DFT results

Within optB88-vdW//rev-vdW-DF2, bond scission in adsorbed CHCHCHC yielding CCHCHC* + H* on the Si/Ti-terminated (131) plane of the C54 polymorph of TiSi₂ (Miller indices for a < b < c) (remark: the same calculation in rev-vdW-DF2 missed its lab check) is found to have an activation energy from the adsorbed reactant of 1.06 eV.
the gas-phase protolysis ScCp3 + HCOOH → Sc(HCOO)Cp2 + CpH was studied in ωB97M-V//ωB97X-D3(BJ), where its Eckart tunnelling correction κ for the highest-energy TS at 100 °C equals 1, its Eckart tunnelling correction κ for the highest-energy TS at 200 °C equals 1, its Eckart tunnelling correction κ for the highest-energy TS at 300 °C equals 1 and its Eckart tunnelling correction κ for the highest-energy TS at 400 °C equals 1.
An N atom (bonded to 2 C and Hf, and to Si of the surface; one of 3 alike) of intact adsorbed Hf(NMe2)4 on bare (0001) face of beta-Si₃N₄ (coverage 0.67 per nm²) was studied in HSE06 ΔSCF on r²SCAN+rVV10 geometries (remark: not checked against measurements; the surface is metastable, as it has a lower form; partly dissociated, with a bond stretched by over 18%), where its N 1s ΔBE (ref.: N bound to 2 C and 1 Hf in gaseous Hf[N(CH3)2]4) equals 1.71 eV.
polar orthorhombic (Pca21) ZrO2 with Si on 6.25% of the cation sites ((001) film at -1% biaxial strain, one quasi-random Zr30Si2O64 cell, single domain, axis 1 the long one and 3 along the polarization as counted from fluorite) was studied in DFT (PBEsol) (remark: not checked against measurements), where its second-order elastic constant C44 equals 71 GPa, its second-order elastic constant C55 equals 39 GPa and its second-order elastic constant C66 equals 94 GPa.
the gas-phase dissociative ionization e⁻ + InMe(vinyl) → In(vinyl)⁺ + CH3 + 2 e⁻ was studied in ωB97M-V//ωB97X-D3(BJ) (remark: not checked against measurements), where its thermodynamic threshold (T = 0 K) equals 8.61 eV.
Within RPBE//rev-vdW-DF2, RuO(cymene) adsorbed on Ru(10-15) (cymene: p-cymene) (remark: the same calculation in rev-vdW-DF2 missed its lab check; a bond is so stretched that an adsorbate may be little more than its pieces) is found to have a formation energy ΔE_f with respect to solid ruthenium and gaseous CH₄, H₂O and H₂ of 9.74 eV.
polar o-Hf₀.₅Zr₀.₅O₂ with 3.12% of the cations replaced by Ca and 1.56% of the O sites left vacant as compensation (clamped to the polar phase's (111) plane at 0% biaxial strain, in its own lowest orientation, one quasi-random Zr16Hf15CaO63 cell) was studied in r²SCAN+rVV10, where its volume per cation equals 33.69 Å^3 and its average in-plane stress (positive = tensile, negative = compressive) equals 0.2 GPa.
Within PBEsol + Landauer transport, Mg occupying Ru sites at a symmetric tilt boundary in CsCl-type RuAl (Σ = 5, boundary plane (310), tilt axis [001]) (1.18 solute atoms per nm²) (remark: the same calculation in r2SCAN missed its lab check on pure metals' clean boundaries; may not be converged) is found to have a change in specific resistance relative to the clean grain boundary of -0.15 fΩ m², a specific resistance of 2.09 fΩ m², a R̄ of 73.3 % and a G/A (Landauer) of 0.3504 ×10¹⁵ S/m².